Calculated properties

the aqueous conversion of [Cu(C3H5O3)(H2O)2] (distorted T-shaped, singlet, ligand bound by 1 carboxyl O, protonated at alcohol O) to [Cu(C3H5O3)(H2O)] (linear, singlet, ligand bound by 1 carboxyl O, protonated at alcohol O), balanced by liquid water; ligand, in any protonation state: L-lactate by ωB97M-V/SMD//B3LYP-D4 with no outer waters (remark: not checked against measurements) → standard Gibbs energy change at 25 °C -5.4 kJ/mol
aqueous conversion of [Mn(CH2N5)2(H2O)4] (octahedral, sextet, ligand bound by 2 ring N) to [Mn(CH2N5)2(H2O)3] (trigonal bipyramidal, sextet, ligand bound by 2 ring N), balanced by liquid water; ligand, in any protonation state: 5-aminotetrazolate by r2SCAN-D4/SMD//B3LYP-D4 with no outer waters (remark: not checked against measurements) → standard Gibbs energy change at 25 °C 14.8 kJ/mol
aqueous conversion of [Mg(C4H3O6)(H2O)4]⁻ (octahedral, singlet, ligand bound by 1 alcohol O and 1 alcohol OH, protonated at coordinated alcohol O) to [Mg(C4H4O6)(OH)(H2O)2]⁻ (octahedral, singlet, ligand bound by 1 alcohol OH and 2 carboxyl O, protonated at alcohol O and coordinated alcohol O), balanced by liquid water; ligand, in any protonation state: L-tartrate by ωB97M-V/SMD//B3LYP-D4 with no outer waters (remark: not checked against measurements) → standard Gibbs energy change at 25 °C -10.3 kJ/mol
aqueous conversion of [Zr(C2H3O2)(OH)2(H2O)5]⁺ (dodecahedral, singlet, ligand bound by 1 carboxyl O) to [Zr(C2H3O2)(OH)2(H2O)4]⁺ (dodecahedral, singlet, ligand bound by 2 carboxyl O), balanced by liquid water; ligand, in any protonation state: acetate by PBE0-D3(BJ)/SMD//B3LYP-D4 with no outer waters (remark: not checked against measurements) → standard Gibbs energy change at 25 °C -14.0 kJ/mol
aqueous conversion of [Ga(C5H10NO2S)(H2O)4]²⁺ (octahedral, singlet, ligand bound by 1 amine N and 1 carboxyl O) to [Ga(C5H11NO2S)(OH)(H2O)4]²⁺ (octahedral, singlet, ligand bound by 1 carboxyl O, protonated at amine N), balanced by liquid water; ligand, in any protonation state: L-methioninate by PBE0-D3(BJ)/SMD//B3LYP-D4 with no outer waters (remark: not checked against measurements) → standard Gibbs energy change at 25 °C 12.9 kJ/mol
aqueous conversion of [Ca(C5H7O2)(OH)(H2O)3] (distorted octahedral, singlet, ligand bound by 2 carbonyl O) to [Ca(C5H7O2)(OH)(H2O)2] (trigonal bipyramidal, singlet, ligand bound by 2 carbonyl O), balanced by liquid water; ligand, in any protonation state: acetylacetonate by r2SCAN-D4/SMD//B3LYP-D4 with no outer waters (remark: not checked against measurements) → standard Gibbs energy change at 25 °C 19.1 kJ/mol
the aqueous conversion of [Mn(C3H4N2)2(H2O)4]²⁺ (octahedral, sextet, ligand bound by 2 ring N, protonated at ring N ×2) to [Mn(C3H4N2)2(H2O)3]²⁺ (trigonal bipyramidal, sextet, ligand bound by 2 ring N, protonated at ring N ×2), balanced by liquid water; ligand, in any protonation state: imidazole by PBE0-D3(BJ)/SMD//B3LYP-D4 with no outer waters (remark: not checked against measurements) → standard Gibbs energy change at 25 °C 2.7 kJ/mol
aqueous conversion of [Ca(C4H5O6)(H2O)7]⁺ (square antiprismatic, singlet, ligand bound by 1 carboxyl O, protonated at alcohol O ×2 and carboxyl O) to [Ca(C4H5O6)(H2O)6]⁺ (capped trigonal prismatic, singlet, ligand bound by 1 carboxyl O, protonated at alcohol O ×2 and carboxyl O), balanced by liquid water; ligand, in any protonation state: L-tartrate by LC-ωPBE-D3(BJ)/SMD//B3LYP-D4 with no outer waters (remark: not checked against measurements) → standard Gibbs energy change at 25 °C -8.4 kJ/mol